Within r²SCAN+rVV10, trigonal HfLi2P2 (P-3m1, trigonal) is found to have a volume of 16.6 Å³ per atom.